* charge-compensated B-doped tetragonal ZrO2 (P42/nmc) with B on 6.25% of cation sites and vacancies on 1.56% of O sites, relaxed lattice parameters and positions (zero stress), one Zr30B2O63 SQS, no configurational averaging: r²SCAN+rVV10 (remark: the tetragonal cell is distorted, and is tetragonal only on average) mean Born charge of boron 2.61 e, mean Born charge of zirconium 5.38 e, mean Born charge of oxygen -2.64 e